Calculated properties

We ran r²SCAN+rVV10 on MoF₆/hydroxylated m-HfO₂(1̄11), OH density 2.3 nm⁻² terminal and 2.3 nm⁻² bridging (undissociated, 0.76 molecules/nm²) (remark: partly dissociated, with a bond stretched by over 18%) and found that its net Bader charge on the adsorbate is -0.65 e and its vacuum level shift on adsorption is 0.50 eV.